Simulation summary

According to r²SCAN, trigonal La₃In₂Ga (P3̄m1, trigonal) (+1.5% [112̄0] uniaxial strain, lateral dimensions fixed) has an average nearest-neighbor distance ⟨d_NN⟩ of 3.342 Å, a d_min(Ga–first shell) of 3.331 Å and a distance from Ga to its farthest first-shell neighbor of 3.384 Å. At the B3LYP level, Cs2Al2As2S (C2/m) (at 2 GPa) shows a lowest zone-center optical phonon frequency (negative if imaginary) of 51.26 cm⁻¹. At the LDA level, BaSrMg2Zn4Ge4 (C2/m) (remark: doubtful: it includes the strain energy of another functional's geometry) shows an E_f of -0.35 eV atom⁻¹. At the PBEsol level, orthorhombic iridium pernitride (IrN₂) (Pnnm, orthorhombic) shows a theoretical band gap of 0.00 eV.